Computed values

* Mg2CuAlS4 (I-42m): r²SCAN-L volume 20.3 Å³ per atom
* Hf₃Rh (#63): PET-OMat-S (machine-learned potential) bulk modulus 124 GPa